{"compound": "cubic AcP", "space_group": "Fm-3m, No. 225", "method": "PBEsol, harmonic", "minimum PBEsol ω_opt at Γ (< 0 if imaginary) [cm-1]": 139, "highest Γ-point phonon frequency without LO-TO splitting (PBEsol) [cm-1]": 139, "minimum phonon wavenumber over wave vectors that double the unit cell (DFT-PBEsol, negative when imaginary) [cm-1]": 67, "PBEsol frequency of the most unstable phonon mode (negative, or 0 if no mode is unstable) [cm-1]": 0, "maximum phonon frequency (PBEsol) [cm-1]": 269, "mean vibrational frequency calculated with the PBEsol functional [cm-1]": 144}